According to DFT (PBEsol), Sr$_{2}$LaRh (space group R3m) has a lowest zone-center optical phonon frequency (negative if imaginary) of 32.01 cm⁻¹. According to HISS, the (001) surface of K$_{2}$TlCl$_{3}$ (space group Immm) (film thickness 13.3 Å) (remark: doubtful: it includes the strain energy of another functional's geometry) has a γ$_{surf}$ of 0.26 J/m². At the r2SCAN meta-GGA level, Sc$_{3}$ZnAl$_{2}$ (space group P4/mmm) shows an E$_{form}$ of -0.48 eV/atom. At the SG4 level, the (11$\bar{2}$0) surface of CsScGeBr$_{6}$ (space group P312) (film thickness 3.5 Å) (remark: doubtful: it includes the strain energy of another functional's geometry) shows a γ$_{surf}$ of 0.11 J/m². According to r2SCAN meta-GGA, RbCO (space group Fmmm) has a volume of 18.5 Å³/atom. At the AM05 level, a substitutional Ag impurity at the vanadium site in A15 V$_{3}$Sn (1 out of 24) shows a mean density of states in a window of roughly ±0.4 eV centred on E$_{F}$ of 1.146 states/eV per atom. At the HSE06 hybrid DFT level, a substitutional Ge impurity at the Co site in cubic Laves phase TiCo$_{2}$ (1 out of 16) shows a mean density of states in a window of roughly ±0.4 eV centred on E$_{F}$ of 0.842 states/eV per atom. At the HSE06 hybrid DFT level, a substitutional Ir impurity at the Sr site in strontium orthostannate (Sr$_{2}$SnO$_{4}$) (space group P4$_{2}$/ncm) (1 out of 8) shows a calculated HOMO-LUMO energy gap ΔE$_{HL}$ of 1.855 eV, a total spin moment m$_{s}$ of the cell of 1 μ_B and a largest local magnetic moment (spin contribution) of 0.485 μ_B. At the r2SCAN meta-GGA level, a neutral Ga vacancy in Zr6AuGa (space group Pm-3) (32-atom cell) shows a mean outward relaxation of the nearest neighbours around the defect of 0.036 Å and a largest host-atom relaxation distance of 0.037 Å. According to r2SCAN+SOC, Heusler ScPd$_{2}$Sn has a mean density of states in a window of roughly ±0.2 eV centred on E$_{F}$ of 0.448 states/eV per atom and an average band velocity magnitude at E$_{F}$ of 5.226 10⁵ m/s. According to DFT-LDA, a substitutional Ni impurity at the Ir site in CaMnIrGe$_{2}$ (space group I$\bar{4}$m2) (20% Ni doping) has a mean density of states in a window of roughly ±0.4 eV centred on E$_{F}$ of 0.622 states/eV per atom, an electron spin polarization in an energy window around E$_{F}$ of -28.85 %, a total spin moment m$_{s}$ of the cell of 11.71 μ_B and a largest local magnetic moment (spin contribution) of 2.386 μ_B. At the HSE06 hybrid DFT level, Li$_{2}$PbMnCl$_{6}$ (space group R$\bar{3}$) shows a calculated bandgap energy of 4.30 eV. At the r2SCAN+rVV10 level, Ni$_{3}$Si$_{4}$ (space group C2/m) shows an E$_{form}$ of -0.38 eV/atom. According to r2SCAN meta-GGA, Sc$_{2}$Co$_{3}$Cu$_{4}$ (space group Fmmm) has a mean density of states in a window of roughly ±0.4 eV centred on E$_{F}$ of 0.539 states/eV per atom, an electron spin polarization in an energy window around E$_{F}$ of -24.69 % and a largest local magnetic moment (spin contribution) of 1.561 μ_B. At the MS-PBEl level, Cd$_{4}$Sn$_{3}$GeAs$_{8}$ (space group C2) shows a calculated bandgap energy of 0.00 eV. According to rVV10, N2S3Cl2 (space group P21) has a volume of 21.2 Å³/atom. According to SevenNet-l3i5+D3(BJ) (machine-learned potential), SrMg$_{5}$O$_{6}$ (space group C2/m) has a θ$_{D}$ from elastic constants of 688.3 K. According to DFT (PBEsol), HfTi$_{3}$Ni$_{4}$Si$_{4}$ (space group P$\bar{4}$3m) has a longitudinal wave velocity of the polycrystalline aggregate of 6.839 km s⁻¹, a speed of sound (shear waves, polycrystal) of 3.912 km s⁻¹ and a θ$_{D}$ from elastic constants of 531.8 K. According to LDA (VWN), iridium (Ir) (space group I4/mmm) has a mean density of states in a window of roughly ±0.4 eV centred on E$_{F}$ of 0.970 states/eV per atom. At the r2SCAN meta-GGA level, ScZr9In2 (space group P4/mmm) shows a mean density of states in a window of roughly ±0.4 eV centred on E$_{F}$ of 1.046 states/eV per atom. At the SevenNet-l3i5 (machine-learned potential) level, the (010) surface of Cd$_{2}$HgSSe$_{2}$ (space group Cmc2$_{1}$) (film thickness 7.4 Å) shows a γ$_{surf}$ of 0.20 J/m². According to r2SCAN meta-GGA, a (11-20) film of SrAgCu (thickness of about 11 Å, with substitution of the outermost Ag by Au) has an electron work function of 3.11 eV. At the HSE06 hybrid DFT level, the (100) surface of YbRu2Ge2 (space group I4/mmm) (10.5 Å film) (remark: doubtful: it includes the strain energy of another functional's geometry) shows a γ$_{surf}$ of 1.85 J/m². According to HSE06 hybrid DFT, a neutral Ga-on-Co antisite defect in Co$_{3}$GaAl$_{3}$ (space group R$\bar{3}$m) (28-atom cell, chemical potentials of the pure elements) (remark: doubtful: it includes the strain energy of another functional's geometry) has an energy of formation of 1.55 eV.